CaN2OW in P1 by r2SCAN shifted to the HSE06 gap -> static index of refraction (electronic only) 2.46, electronic contribution to the dielectric constant 6.07, 589 nm refractive index 2.59, optical anisotropy Δn in the long-wavelength limit 0.421, Δn(589 nm) 0.511, Abbe number V_d 16
CeK3Se6Y2 in C2/m by r2SCAN+rVV10 -> K 3p orbital occupancy per atom 6.0, normalized first moment of the occupied K 3p projected density of states about the VBM -14.45 eV, Ce 5d orbital occupancy per atom 1.7, Ce 4f orbital occupancy per atom 1.2, normalized first moment of the occupied Ce 4f projected density of states about the VBM -0.25 eV, Y 4d orbital occupancy per atom 1.7
Ga2Ge3Y3 in I4cm by r2SCAN -> Y 4d projected DOS at the Fermi level (states/eV per Y atom) 0.44, Ga 4s projected DOS at the Fermi level (states/eV per Ga atom) 0.068, Ga 4p projected DOS at the Fermi level (states/eV per Ga atom) 0.21, Ge 4s projected DOS at the Fermi level (states/eV per Ge atom) 0.022, Ge 4p projected DOS at the Fermi level (states/eV per Ge atom) 0.41
AgSbF6 (silver hexafluoroantimonate) in R-3 by HSE06 -> computed E_g (direct) 3.81 eV, computed band gap including spin-orbit coupling 3.71 eV, computed minimum direct band gap with spin-orbit coupling 3.71 eV
AlCFeY2 in P4/mmm by r2SCAN -> density of states at the Fermi level 0.44 per eV per atom
In2Pd3SnY3 in Amm2 by r2SCAN -> avg. Bader charge (Y) 1.69 e, avg. Bader charge (Pd) -1.39 e, avg. Bader charge (In) -0.26 e, avg. Bader charge (Sn) -0.36 e
orthorhombic CsPbBr3 in Pnma by r2SCAN+rVV10 -> elastic constant C11 32.1 GPa, elastic constant C12 13.8 GPa, elastic constant C13 18.9 GPa, elastic constant C22 40.8 GPa, elastic constant C23 14.6 GPa, elastic constant C33 18.6 GPa
Mn2Na2Se6V in C2/m by r2SCAN -> spin polarization P of the electric current 100 %
GdFeCl in P-3m1 by HSE06 -> computed bandgap 0.00 eV
La3Zn4Sn4 in C2/m by r2SCAN -> atomic volume 25.0 Å^3/atom
Bi2F8Rb in C2/m by r2SCAN -> atomic volume 15.3 Å^3/atom
LaNi4Sn in Cmmm by r2SCAN -> La 5d projected DOS at the Fermi level (states/eV per La atom) 0.63, La 4f projected DOS at the Fermi level (states/eV per La atom) 0.064, Ni 3d projected DOS at the Fermi level (states/eV per Ni atom) 0.77, Sn 5s projected DOS at the Fermi level (states/eV per Sn atom) 0.098, Sn 5p projected DOS at the Fermi level (states/eV per Sn atom) 0.46
In2O6SnSr in R-3 by r2SCAN -> K/G 1.92, speed of longitudinal sound waves 5.38 km/s, S-wave velocity V_S 2.98 km/s, Debye-averaged speed of sound 3.32 km/s, θ_Debye 396 K, κ_min 1.0 W/mK
Mn2O7Si2 in C2/m by r2SCAN+U -> electron mass 8° off the [10−1] direction 8.5 m_0, electron mass transverse to that direction 1.0 m_0
FMoO4Tm in P2_1/c by r2SCAN shifted to the HSE06 gap -> static index of refraction (electronic only) 1.97, electronic contribution to the dielectric constant 3.87, 589 nm refractive index 2.01, optical anisotropy Δn in the long-wavelength limit 0.071, Δn(589 nm) 0.078, Abbe number V_d 31
AlHf2Ru4Sc in R-3m by r2SCAN -> elastic constant C11 302 GPa, elastic constant C12 131 GPa, elastic constant C13 150 GPa, elastic constant C33 284 GPa, elastic constant C44 99.5 GPa, elastic constant C14 19.1 GPa
Bi3NpS8Tl3 in R-3m by r2SCAN+rVV10 -> m_e* 0.24 m_0
Ti5Re4Ga in P4/mmm by r2SCAN -> average atomic basin volume of titanium from Bader analysis 9.4 Å3, average atomic basin volume of rhenium from Bader analysis 21.4 Å3, average atomic basin volume of gallium from Bader analysis 18.7 Å3
Na2Te4O9 in P-1 by r2SCAN shifted to the HSE06 gap -> static index of refraction (electronic only) 2.01, electronic contribution to the dielectric constant 4.03, 589 nm refractive index 2.07, optical anisotropy Δn in the long-wavelength limit 0.192, Δn(589 nm) 0.219, Abbe number V_d 22
As3GeTe4Y8 in R-3m by r2SCAN+rVV10 -> lightness in the CIE L*a*b* color space 61, a* 2, b* value -4, colour coordinate C* (CIELAB) 5
F8PbSr3 in I4/mmm by r2SCAN -> m_e* in the ab plane 1.2 m_0, electron effective mass m_e* along the c direction 0.97 m_0
Co3Ga16Zr4 in P4/mmm by r2SCAN -> real part of the dielectric constant at a wavelength of 633 nm 2.4, ε″(633 nm) 26
ordered Rb0.5Li0.5NO3 in C2/c by r2SCAN -> m_e* along b 2.8 m_0, electron mass 21° off the [101] direction 3.0 m_0, electron mass 4° off the [10−1] direction 9.3 m_0
Ge-fresnoite (barium titanium germanate) in P4bm by r2SCAN -> E(VB) − E(VB−1) 0.00 eV
KHoW2O8 (potassium holmium double tungstate) in C2/c by HSE06 (remark: 4f levels left out) -> computed bandgap 5.15 eV
K2O6Sc2Sn in C2/m by r2SCAN -> Sc quadrupolar coupling magnitude 18.9 MHz, maximum scandium nuclear quadrupole resonance (NQR) frequency 4.04 MHz, V_zz at the Sn nucleus 6.76 ×10²¹ V/m², electric field gradient asymmetry η at the tin nucleus 0.36
WMoRh4 in C2/m by r2SCAN -> ε_2^inter(3 eV) 32, ε_2^inter(5 eV) 8.8
F6MgRu in P-31c by r2SCAN -> hole eff. mass (ab plane) 15 m_0
GaMg6Pt in I4/mmm by r2SCAN -> ratio of absorption cross-section to particle volume for a small sphere suspended in water at wavelengths of 400 to 700 nm 11 μm²/μm³, ratio of absorption cross-section to particle volume for a small sphere suspended in water at wavelengths of 700 to 1350 nm 2.2 μm²/μm³
O6PbPtTi in P-31c by r2SCAN -> atomic volume 11.8 Å^3/atom
PtRh2Ru in R-3m by HSE06 -> computed bandgap 0.00 eV
C12H17ClO3 in P-1 by r2SCAN+rVV10 -> ΔE_f -0.29 eV atom⁻¹